First-principles data

B3LYP-D4/C-PCM with no outer waters run on [Fe(C2H4NO2)2(H2O)2] (solvent: water), octahedral, quintet, ligand bound by 2 amine N and 2 carboxyl O; ligand, in any protonation state: glycinate finished: shortest distance from Fe to a coordinated carboxyl O atom = 2.095 Å, Fe–O(ligand carboxyl) bond length (max.) = 2.127 Å, minimum Fe–N(amine) bond distance = 2.197 Å, d_max(Fe–N_amine) = 2.208 Å, Fe–OH₂ distance = 2.225 Å